We ran r²SCAN+SOC on GdIn2 in P6/mmm and found that its net magnetization is 2.41 μB/atom.